Simulation summary

- tetragonal Cd2Cl2F5K3 (space group I4/mmm, no. 139): r2SCAN shifted to the HSE06 gap onset of direct absorption at 1 per μm 5.82 eV, calculated onset above band gap 0.54 eV, onset of direct absorption at 10 per μm 7.03 eV, direct absorption at 589 nm 0.00 per μm, efficiency of an ideal solar cell 0.5 μm thick by direct absorption 0.0 %